Formula	Space group	System	Theory	Remark	Result	measured
dihafnium nitride (Hf2N)	P-3m1, no. 164	-	DFT-r2SCAN	-	total DOS at the Fermi energy calculated with SOC 0.71 per eV per atom; atomization energy per atom with SOC 6.98 eV per atom	-
CaFe3O5	Cmcm, no. 63	at 300 K	r2SCAN+U	-	cubic-to-harmonic force ratio in percent at classical thermal displacements 16; percentage contribution of four-phonon processes to the scattering of heat-carrying phonons 9; tunnelling contribution as a percentage of thermal conductivity 10	-
AcCl3	P63/m	at 600 K	r2SCAN+rVV10	-	a-axis lattice thermal conductivity 1.1 W/mK; lattice thermal conductivity along the b axis 1.1 W/mK; lattice part of the thermal conductivity along c 1.9 W/mK	-
TlRaIO6	P312, no. 149	at 600 K	DFT-r2SCAN	-	frequency at which the normalised accumulated lattice thermal conductivity for 100 nm crystallites reaches 50% 37 1/cm; frequency at which the normalised accumulated lattice thermal conductivity for 100 nm crystallites reaches 90% 189 1/cm	-
La15GdO24	C2, no. 5	-	r2SCAN and HSE06	-	elastic constant C44 51.8 GPa; elastic constant C55 34.7 GPa; elastic constant C66 48.6 GPa; elastic constant C15 0.1 GPa; elastic constant C25 0.0 GPa; elastic constant C35 0.1 GPa	-
Ba5Bi2O2	C2/m, no. 12	hole transport	HSE06+SOC	-	peak relaxation-time-normalized power factor at room temperature 13 ×10¹⁰ W/(m K² s); peak relaxation-time-normalized power factor at 600 K 19 ×10¹⁰ W/(m K² s); peak relaxation-time-normalized power factor at 900 K 19 ×10¹⁰ W/(m K² s)	-
Hf7ZrO16	P-1	at 600 K	DFT-r2SCAN	-	lattice component of thermal conductivity (κl) 4.9 W/mK; lattice thermal conductivity κ_pure of isotopically pure material 4.9 W/mK; κ_lat (grain size 100 nm) 4.0 W/mK; thermal diffusivity of the lattice 1.5 mm²/s; volumetric heat capacity at constant volume 3.31 MJ/(m³ K); anharmonic phonon linewidth as a percentage of phonon frequency (weighted by heat capacity) 3.2	-
MgWO4	Pbcn	-	DFT-r2SCAN	-	rms vibrational amplitude of Mg in the a direction at 298 K 0.084 Å; square root of the b-axis mean-square displacement of Mg at 298 K 0.082 Å; square root of the c-axis mean-square displacement (MSD) of Mg at 298 K 0.072 Å; rms vibrational amplitude of W in the a direction at 298 K 0.058 Å; square root of the b-axis mean-square displacement of W at 298 K 0.058 Å; square root of the c-axis mean-square displacement (MSD) of W at 298 K 0.054 Å	-
Ba2NiUO6	Fm-3m, no. 225	-	r2SCAN+U	-	ω_max 740 1/cm; mean phonon frequency 268 1/cm; Debye temperature θD from the average phonon frequency 515 K; largest phonon band gap 57 1/cm; vibrational zero-point energy 49.9 meV atom⁻¹; heat capacity per unit mass at constant volume and 298 K 0.316 kJ/(kg K)	-
Ca3Ge2As4	P21/c	electrons	r2SCAN+SOC	The undoped crystal's own electrons and holes change the coefficient by 10 μV/K or more up to 10¹⁸ per cm³ at 900 K, and the second set's often at heavier doping and lower temperature too. Those values hang on the gap, and on giving electrons and holes the same relaxation time. r2SCAN usually makes a gap too narrow. In the DFT code and without spin-orbit coupling, HSE06 gives these bands a gap of 1.22 eV	thermoelectric power at 600 K and a carrier density of 1e+18 cm⁻³ -625 μV/K; thermoelectric power at 600 K and a carrier density of 1e+19 cm⁻³ -428 μV/K; thermoelectric power at 600 K and a carrier density of 1e+20 cm⁻³ -234 μV/K; thermoelectric power at 600 K and a carrier density of 1e+21 cm⁻³ -63 μV/K	-
Pt3In7	Im-3m, no. 229	-	PBEsol+SOC	-	intraband plasma frequency Ωp 4.4 eV; rms electron speed at EF 0.82 ×10⁶ m/s; Fermi-level density of states g(EF) summed over spin 0.23 per eV per atom; total e–ph coupling constant 0.25; transport EPC parameter 0.25; energy below which phonons contribute 50% of the transport coupling constant λtr 10 meV	-
olivine-type Ca2GeS4	-	-	r2SCAN+rVV10	-	formation energy relative to the convex hull 0.0 meV atom⁻¹; cohesive energy 4.58 eV per atom; ρ_calc 2.66 g/cc	density 2.58 g/cm³ (orthorhombic)